strontium platinum oxide Sr2PtO4 (space group Pbam, No. 55)
functional: DFT (r2SCAN)
electron effective mass for density of states calculations: 5.0 mₑ
effective density of states in the conduction band at 300 K: 2.8e+20 per cm³
spacing of the two lowest CBs: 0.00 eV
mh*: 2.1 mₑ
density of states effective mass of holes: 3.0 mₑ
NV (300 K): 1.3e+20 per cm³

monoclinic Cu2GeS3 (space group Cc)
functional: DFT (r2SCAN)
electron effective mass for density of states calculations: 0.14 mₑ
effective density of states in the conduction band at 300 K: 1.4e+18 per cm³
spacing of the two lowest CBs: 0.61 eV
mh*: 0.67 mₑ
density of states effective mass of holes: 1.6 mₑ
NV (300 K): 5e+19 per cm³

KNbO(P2O7) (space group P21/c, No. 14)
functional: DFT (r2SCAN)
electron effective mass for density of states calculations: 9.9 mₑ
effective density of states in the conduction band at 300 K: 7.8e+20 per cm³
spacing of the two lowest CBs: 0.00 eV
mh*: 17 mₑ
density of states effective mass of holes: 16 mₑ
NV (300 K): 1.6e+21 per cm³

LaCeN2I (space group P21/m)
functional: r2SCAN+rVV10
electron effective mass for density of states calculations: 15 mₑ
effective density of states in the conduction band at 300 K: 1.5e+21 per cm³
spacing of the two lowest CBs: 0.00 eV
mh*: 1.9 mₑ
density of states effective mass of holes: 5.6 mₑ
NV (300 K): 3.4e+20 per cm³

ruthenium osmium antimonide RuOsSb4 (space group P2/m, No. 10)
functional: DFT (r2SCAN)
electron effective mass for density of states calculations: 1.3 mₑ
effective density of states in the conduction band at 300 K: 3.9e+19 per cm³
spacing of the two lowest CBs: 0.59 eV
mh*: 0.43 mₑ
density of states effective mass of holes: 0.43 mₑ
NV (300 K): 7e+18 per cm³

C12H14N2O5 (space group P-1)
functional: r2SCAN+rVV10
electron effective mass for density of states calculations: 11 mₑ
effective density of states in the conduction band at 300 K: 8.9e+20 per cm³
spacing of the two lowest CBs: 0.03 eV
mh*: 18 mₑ
density of states effective mass of holes: 8.9 mₑ
NV (300 K): 6.7e+20 per cm³

cesium lithium hydride Cs2LiH3 (space group Cmcm, No. 63)
functional: DFT (r2SCAN)
electron effective mass for density of states calculations: 1.9 mₑ
effective density of states in the conduction band at 300 K: 6.5e+19 per cm³
spacing of the two lowest CBs: 0.00 eV
mh*: 3.5 mₑ
density of states effective mass of holes: 6.1 mₑ
NV (300 K): 3.8e+20 per cm³

KCu2TeCl8 (space group P-1, No. 2)
functional: r2SCAN+rVV10
electron effective mass for density of states calculations: 8.6 mₑ
effective density of states in the conduction band at 300 K: 6.3e+20 per cm³
spacing of the two lowest conduction bands in the spin channel of the CBM: 1.62 eV
mh*: 2.0 mₑ
density of states effective mass of holes: 2.9 mₑ
NV (300 K): 1.3e+20 per cm³

Fr2In4O7 (space group P-31m)
functional: DFT (r2SCAN)
electron effective mass for density of states calculations: 0.22 mₑ
effective density of states in the conduction band at 300 K: 2.6e+18 per cm³
spacing of the two lowest CBs: 3.27 eV
mh*: 1.6 mₑ
density of states effective mass of holes: 5.7 mₑ
NV (300 K): 3.5e+20 per cm³

strontium calcium germanide SrCaGe4 (space group F-43m, No. 216)
functional: DFT (r2SCAN)
electron effective mass for density of states calculations: 0.35 mₑ
effective density of states in the conduction band at 300 K: 5.2e+18 per cm³
spacing of the two lowest CBs: 0.00 eV
mh*: 0.062 mₑ
density of states effective mass of holes: 0.13 mₑ
NV (300 K): 1.1e+18 per cm³

cesium yttrium magnesium sulfide CsYMgS3 (space group Cmcm, No. 63)
functional: r2SCAN+rVV10
electron effective mass for density of states calculations: 2.2 mₑ
effective density of states in the conduction band at 300 K: 8.3e+19 per cm³
spacing of the two lowest CBs: 0.28 eV
mh*: 3.1 mₑ
density of states effective mass of holes: 6.6 mₑ
NV (300 K): 4.2e+20 per cm³

NiAu2AlO6 (space group C2/c)
functional: r2SCAN+U
electron effective mass for density of states calculations: 4.2 mₑ
effective density of states in the conduction band at 300 K: 2.2e+20 per cm³
spacing of the two lowest conduction bands in the spin channel of the CBM: 0.00 eV
mh*: 2.6 mₑ
density of states effective mass of holes: 4.8 mₑ
NV (300 K): 2.6e+20 per cm³

Na3Sc3GeO8 (space group R-3m)
functional: DFT (r2SCAN)
electron effective mass for density of states calculations: 0.63 mₑ
effective density of states in the conduction band at 300 K: 1.2e+19 per cm³
spacing of the two lowest CBs: 1.39 eV
mh*: 3.3 mₑ
density of states effective mass of holes: 13 mₑ
NV (300 K): 1.2e+21 per cm³

strontium chromium chloride Sr2CrCl6 (space group P21/c, No. 14)
functional: r2SCAN+U+rVV10
electron effective mass for density of states calculations: 9.8 mₑ
effective density of states in the conduction band at 300 K: 7.7e+20 per cm³
spacing of the two lowest conduction bands in the spin channel of the CBM: 0.00 eV
energy offset to the CBM of the other spin channel: 1.67 eV
mh*: 25 mₑ
density of states effective mass of holes: 8.9 mₑ

Mn3FeSn2(PO4)6 (space group P1, No. 1)
functional: r2SCAN+U
electron effective mass for density of states calculations: 4.7 mₑ
effective density of states in the conduction band at 300 K: 2.6e+20 per cm³
spacing of the two lowest conduction bands in the spin channel of the CBM: 0.93 eV
energy offset to the CBM of the other spin channel: 1.35 eV
mh*: 3.5 mₑ
density of states effective mass of holes: 2.4 mₑ

cesium gallium oxide CsGaO2 (space group Pbca, No. 61)
functional: DFT (r2SCAN)
electron effective mass for density of states calculations: 0.35 mₑ
effective density of states in the conduction band at 300 K: 5.2e+18 per cm³
spacing of the two lowest CBs: 0.64 eV
mh*: 8.2 mₑ
density of states effective mass of holes: 11 mₑ
NV (300 K): 9.3e+20 per cm³